Compound; Space group; System; Theory; Remark; Fermi-surface average of vF [10⁵ m/s]
LuCoC2; No. 38; +1.5% shear strain between [001] and [010]; r²SCAN+SOC; doubtful; 2.520
YAl2 (yttrium dialuminide); No. 191; -; DFT (PBEsol); -; 6.189